{"formula": "hcp Rh", "sg": "P6_3/mmc, no. 194", "case": "under an applied pressure of 1.5 GPa", "xc": "r²SCAN", "ΔV/V0 [%]": -0.529}
{"formula": "HfZr2VN4", "sg": "Pmm2", "xc": "SevenNet-l3i5 (machine-learned potential)", "remark": "without LO-TO splitting", "highest-frequency Γ mode without LO–TO splitting [1/cm]": 529}
{"formula": "TaSnS4", "case": "sheet, +3% biaxial strain in its plane", "xc": "PBEsol", "work function φ [eV]": 5.7}
{"formula": "trigonal Pd2In3", "sg": "P-3m1, no. 164", "xc": "PBEsol", "D(E) averaged from about 0.2 eV below to about 0.2 eV above EF [states/eV per atom]": 0.286, "direction-averaged Drude plasma frequency [eV]": 5.667, "Drude ħω_p (ab-plane component) [eV]": 6.062, "ħω_p,c [eV]": 4.778, "direction-averaged resistivity scaling figure of merit (ρ0λ) [10⁻¹⁶ Ω m²]": 14.57, "product of resistivity and electron mean free path in the ab plane [10⁻¹⁶ Ω m²]": 13.04}
{"formula": "monoclinic Ru2MoNi", "sg": "P2/m, no. 10", "xc": "PBEsol", "formation energy [eV atom⁻¹]": 0.2}
{"formula": "chalcopyrite CdSnAs2", "sg": "I-42d, no. 122", "xc": "SevenNet-l3i5 (machine-learned potential)", "bulk modulus K [GPa]": 48}
{"formula": "PdTe2", "case": "sheet, in-plane strain: +1%, biaxial", "xc": "GLLB-SC", "electron effective mass [m0]": 0.49}
{"formula": "monoclinic TaW2Mo", "sg": "P2/m, no. 10", "case": "uniaxially strained by +2% along [010], zero transverse strain", "xc": "SevenNet-0 (machine-learned potential)", "energy relative to the unstrained structure [meV per atom]": 6.530, "uniaxial stress (tension positive) [GPa]": 6.237}
{"formula": "Al3B5N8", "sg": "Pmm2", "case": "at 8 GPa", "xc": "HSE06@PBE", "theoretical bandgap energy [eV]": 3.7}
{"formula": "monoclinic Mn4CdO8", "sg": "C2/m, no. 12", "xc": "MACE-MPA-0 (machine-learned potential)", "remark": "without LO-TO splitting", "highest-frequency Γ mode without LO–TO splitting [1/cm]": 528}
{"formula": "tetragonal BaAl2TiO6", "sg": "P4/mmm, no. 123", "xc": "SCAN", "electron effective mass [m0]": 1.04}
{"formula": "rhombohedral Al2O3", "sg": "R3m, no. 160", "case": "uniaxially strained by -2.4% along [0001]", "xc": "PBEsol", "mean transverse normal strain [%]": 0.440}
{"formula": "trigonal Cd2SeTe", "sg": "P3m1, no. 156", "case": "under an applied pressure of 2 GPa", "xc": "bond-order (force field)", "softest optical mode frequency at q = 0 (negative if unstable) [1/cm]": 48.98}
{"formula": "cubic Ni7Au", "sg": "Fm-3m, no. 225", "case": "in the unit cell of CuNi7", "xc": "r²SCAN", "bulk modulus K [GPa]": 300}
{"formula": "hexagonal NbCrAlC", "sg": "P6_3mc, no. 186", "xc": "MACE-MPA-0 (machine-learned potential)", "polycrystalline shear modulus in the Voigt-Reuss-Hill approximation [GPa]": 96.90, "Young's modulus E in the Hill approximation [GPa]": 246.2, "C11 [GPa]": 299.2, "C12 [GPa]": 123.8, "C13 [GPa]": 119.1, "C33 [GPa]": 285.5}
{"formula": "Ta4Ge3C", "sg": "P-43m", "xc": "RPBE", "DOS at EF [states/eV per atom]": 0.532}
{"formula": "orthorhombic Pd3Ru2PtSi3", "sg": "Amm2, no. 38", "case": "-1% (001) biaxial strain", "xc": "MACE-MPA-0 (machine-learned potential)", "energy relative to the unstrained structure [meV per atom]": 1.994, "average in-plane stress (σxx + σyy)/2 (tensile > 0) [GPa]": -2.286}
{"formula": "SiCl3", "sg": "C2/m", "xc": "HSE06@PBE", "theoretical smallest valence-to-conduction band gap at the same k-point [eV]": 6.211}
{"formula": "K2NiF4-type Sr2ZrO4", "case": "uniaxially strained by +1% along [110]", "xc": "PBEsol", "energy relative to the unstrained structure [meV per atom]": 0.689, "uniaxial stress (tension positive) [GPa]": 1.527}
{"formula": "tetragonal Ba2FeMoSe6", "sg": "I4/m, no. 87", "xc": "HSE06", "remark": "doubtful", "max. atomic spin moment ms [μ_B]": 3.405}
{"formula": "tetragonal BaSrF4", "sg": "P4/mmm, no. 123", "xc": "PBE", "polycrystalline shear modulus in the Voigt-Reuss-Hill approximation [GPa]": 26.82, "Young's modulus E in the Hill approximation [GPa]": 69.78, "C11 [GPa]": 92.08, "C12 [GPa]": 41.87, "C13 [GPa]": 38.69}
{"formula": "orthorhombic Ti2NbCo8Cu", "sg": "Pmm2, no. 25", "case": "+1% (001) biaxial strain", "xc": "PBEsol", "V/N [Å3/atom]": 12}
{"formula": "hexagonal ZrSiC2", "sg": "P6_3mc, no. 186", "xc": "r²SCAN", "formation energy [eV atom⁻¹]": -0.1}
{"formula": "cubic CoMgAl4O8", "sg": "F-43m, no. 216", "xc": "PET-OMat-S (machine-learned potential)", "longitudinal wave speed cL in a polycrystal [km/s]": 8.943, "polycrystalline shear wave velocity [km/s]": 4.952, "Debye temperature (elastic) [K]": 768.6}